DFT results

Formula; Symmetry; System; Functional; Remark; Result; measured
Zn4BeS5; I-4; -; HSE06 hybrid DFT; -; magnetic moment 0.0 μB per atom; -
TiVGaC; P6_3mc; spin-orbit: if heavy; r2SCAN meta-GGA; -; resistivity at 300 K of a square wire 8 nm wide in r2SCAN, with any correction for spin-orbit coupling 40.1 μΩ cm; -
CuHg2BS4; I-42m; -; r²SCAN+rVV10; -; magnetic moment 0.0 μB per atom; -
Sc3Pt2; P4/mbm; start: r²SCAN; G0W0@r²SCAN; -; "lifetime of electrons at 2 eV by G0W0 2.71 fs; inelastic mean free path of electrons at 2 eV by G0W0 0.6 nm; lifetime of holes at 2 eV by G0W0 4.2 fs; inelastic mean free path of holes at 2 eV by G0W0 1.8 nm; inelastic mean free path of electrons at 5 eV by G0W0 0.3 nm"; -
Li6In3Sn; P21/m; -; r2SCAN meta-GGA; -; computed band gap 0.0 eV; -
ZrSnTe4; Cmc2_1; (0 2 1)-oriented surface; r2SCAN meta-GGA; -; surface energy 0.1 J/m²; -
BaAu2SiS4; I222; -; HSE06 hybrid DFT; -; formation energy -1.0 eV per atom; -
NbPd7; Cmmm; spin-orbit: if heavy; linear response in r²SCAN; -; electron-phonon coupling λ 0.19; -
8H-silicon carbide; -; (11-21)-oriented surface; r2SCAN meta-GGA; may be polar; surface energy 3.4 J/m²; SiC (phase not stated): mean surface energy 2.8 J/m² (ceramic)
Mg3Hg2Se5; I-4m2; -; r²SCAN+rVV10, for one domain at 0 K; -; size of the longitudinal piezoelectric coefficient d along c 0.0 pC/N; -
chalcopyrite magnesium germanium phosphide; -; -; an optimally tuned hybrid (PBE-based); -; "tuned share of exact exchange at short range 23.1 %; spread of the Wannier function that it's tuned on 3.07 Å²"; -
Chevrel-phase YMo6S8; -; -; r2SCAN meta-GGA; -; "root-mean-square Fermi velocity 2.05 10⁵ m/s; plasma frequency along a 1.04 eV; plasma frequency along b 1.04 eV; plasma frequency along c 2.11 eV"; -